Calculated properties

| Compound | Symmetry | Method | Result | expt. |
|---|---|---|---|---|
| SmRh2Ge2 | I4/mmm | r²SCAN | crystal density 9.38 g/cm3; decomposition energy (negative if stable) -69 meV/atom; density of states at the Fermi energy 0.52 per eV per atom | - |
| AcAlGe | Imma | r²SCAN | crystal density 6.81 g/cm3; decomposition energy (negative if stable) 62 meV/atom; cohesive energy (E_coh) 4.32 eV atom⁻¹; density of states at the Fermi energy 0.27 per eV per atom | - |
| NiGa | P213 | r²SCAN | crystal density 8.72 g/cm3; decomposition energy (negative if stable) 7 meV/atom; cohesive energy (E_coh) 4.14 eV atom⁻¹; density of states at the Fermi energy 0.34 per eV per atom | - |
| ScPdAs | P4/nmm | r2SCAN+rVV10 | crystal density 7.28 g/cm3; cohesive energy (E_coh) 5.09 eV atom⁻¹; density of states at the Fermi energy 0.051 per eV per atom | - |
| NpGe2Si | P4/mmm | r²SCAN | crystal density 9.31 g/cm3; decomposition energy (negative if stable) 93 meV/atom; cohesive energy (E_coh) 4.50 eV atom⁻¹; density of states at the Fermi energy 0.59 per eV per atom | - |
| TlPbI3 | Cmcm | r2SCAN+rVV10 | crystal density 6.48 g/cm3; decomposition energy (negative if stable) -1 meV/atom; cohesive energy (E_coh) 2.70 eV atom⁻¹ | density 6.6 g/cm³ (measured density) |
| anti-Ruddlesden–Popper Ca4As2O | I4/mmm | r²SCAN | crystal density 3.42 g/cm3 | - |
| CdClF | P4/nmm | r2SCAN+D4 | crystal density 5.53 g/cm3 | - |
| Ruddlesden–Popper Sr3Ti2O7 | I4/mmm | r²SCAN | crystal density 5.05 g/cm3; decomposition energy (negative if stable) -2 meV/atom; cohesive energy (E_coh) 6.27 eV atom⁻¹ | - |
| Sr3ErRhO6 | R-3c | r²SCAN | crystal density 6.74 g/cm3; decomposition energy (negative if stable) -64 meV/atom | - |
| PbO2 | Fm-3m | r2SCAN+rVV10 | crystal density 10.67 g/cm3; decomposition energy (negative if stable) 103 meV/atom; cohesive energy (E_coh) 3.86 eV atom⁻¹; density of states at the Fermi energy 0.12 per eV per atom | PbO2 (P42/mnm): density 9.38 g/cm³ (given as specific gravity); PbO2 (rutile, P42/mnm): cohesive energy 232.3 kcal/mol, or 3.358 eV per atom |
| GaCl2 | Pnna | r2SCAN+rVV10 | crystal density 2.96 g/cm3; decomposition energy (negative if stable) 30 meV/atom; cohesive energy (E_coh) 3.11 eV atom⁻¹ | density 2.7 g/cm³ |
| ScNiC2 | P4/nmm | r²SCAN | crystal density 5.22 g/cm3; decomposition energy (negative if stable) 19 meV/atom; cohesive energy (E_coh) 6.35 eV atom⁻¹; density of states at the Fermi energy 0.42 per eV per atom | - |
| Li4Be2CO2 | R-3m | r²SCAN | crystal density 2.29 g/cm3; cohesive energy (E_coh) 4.29 eV atom⁻¹ | - |
| Zr4Al3C6 | R3m | r²SCAN | crystal density 5.34 g/cm3; decomposition energy (negative if stable) 25 meV/atom; cohesive energy (E_coh) 6.81 eV atom⁻¹; density of states at the Fermi energy 0.08 per eV per atom | - |
| Hf2Pt5Au | P-62m | r²SCAN | crystal density 19.38 g/cm3; decomposition energy (negative if stable) 40 meV/atom; cohesive energy (E_coh) 6.58 eV atom⁻¹; density of states at the Fermi energy 0.21 per eV per atom | - |
| pyrochlore La2Ti2O7 | Fd-3m | r²SCAN | crystal density 5.69 g/cm3; decomposition energy (negative if stable) 62 meV/atom; cohesive energy (E_coh) 6.95 eV atom⁻¹ | La2Ti2O7 (P21): density 5.6 g/cm³ |
| GeTe | R-3m | r2SCAN+rVV10 | crystal density 4.80 g/cm3; cohesive energy (E_coh) 3.22 eV atom⁻¹ | GeTe (R3m): cohesive energy 589 kJ/mol (heats of formation); GeTe (rhombohedral, R3m): density 6.18 g/cm³ (300 K) |
| LaRh2Ge2 | I4/mmm | r²SCAN | crystal density 8.71 g/cm3; decomposition energy (negative if stable) -48 meV/atom; cohesive energy (E_coh) 5.48 eV atom⁻¹; density of states at the Fermi energy 0.48 per eV per atom | - |
| KHS | I4/m | r2SCAN+rVV10 | crystal density 2.01 g/cm3; decomposition energy (negative if stable) 10 meV/atom; cohesive energy (E_coh) 3.02 eV atom⁻¹ | KHS (R-3m): density 1.68 g/cm³ |
| cubic K2SiF6 | Fm-3m | r²SCAN | crystal density 2.82 g/cm3; decomposition energy (negative if stable) -79 meV/atom; cohesive energy (E_coh) 4.71 eV atom⁻¹ | density 2.66 g/cm³ (cubic) |
| YBi2O4I | P4/mmm | r²SCAN | crystal density 7.82 g/cm3; decomposition energy (negative if stable) -57 meV/atom; cohesive energy (E_coh) 4.73 eV atom⁻¹ | - |
| BaIr2B2 | I4/mmm | PBE | crystal density 10.07 g/cm3; decomposition energy (negative if stable) -30 meV/atom; cohesive energy (E_coh) 6.32 eV atom⁻¹; density of states at the Fermi energy 0.25 per eV per atom | - |
| HfNF | R-3m | r2SCAN+D4 | crystal density 10.23 g/cm3; decomposition energy (negative if stable) 46 meV/atom | - |
| BaY2Au3Ge3 | P3m1 | PBE | crystal density 8.77 g/cm3; decomposition energy (negative if stable) -12 meV/atom; cohesive energy (E_coh) 4.20 eV atom⁻¹; density of states at the Fermi energy 0.29 per eV per atom | - |
| β′-MgAg | - | r²SCAN | crystal density 6.09 g/cm3; decomposition energy (negative if stable) -29 meV/atom; cohesive energy (E_coh) 2.50 eV atom⁻¹; density of states at the Fermi energy 0.27 per eV per atom | density 6.07 g/cm³ (beta', single crystal, 200 K) |
| La2Rh3Si5 | Ibam | r²SCAN | crystal density 6.90 g/cm3; decomposition energy (negative if stable) -1 meV/atom; cohesive energy (E_coh) 5.75 eV atom⁻¹; density of states at the Fermi energy 0.49 per eV per atom | - |
| Ba2PdAu | P21/m | r²SCAN | crystal density 7.45 g/cm3; decomposition energy (negative if stable) 20 meV/atom; cohesive energy (E_coh) 3.57 eV atom⁻¹; density of states at the Fermi energy 0.60 per eV per atom | - |
| YTh3Ni8 | Fmmm | r²SCAN | crystal density 9.73 g/cm3; decomposition energy (negative if stable) 35 meV/atom; cohesive energy (E_coh) 5.29 eV atom⁻¹; density of states at the Fermi energy 1.03 per eV per atom | - |
| Cs2Li3F5 | P321 | r²SCAN | crystal density 3.32 g/cm3; decomposition energy (negative if stable) 45 meV/atom; cohesive energy (E_coh) 4.05 eV atom⁻¹ | - |
| ThN2H2 | Pnma | r2SCAN+rVV10 | crystal density 7.67 g/cm3; decomposition energy (negative if stable) -22 meV/atom; cohesive energy (E_coh) 5.22 eV atom⁻¹ | ThN2H2 (R-3m): density 6.97 g/cm³ (powder, directly measured, not X-ray) |
| Lu2CCl2 | R-3m | r2SCAN+rVV10 | crystal density 7.18 g/cm3; decomposition energy (negative if stable) -51 meV/atom; cohesive energy (E_coh) 5.78 eV atom⁻¹ | - |